Computed values

Within GAM, S at the O position in tetragonal Bi2IO4Yb in P4/mmm, No. 123 (site fraction 1/16) (remark: doubtful: it includes the strain energy of another functional's geometry) is found to have a substitution energy E_sub of 2.75 eV.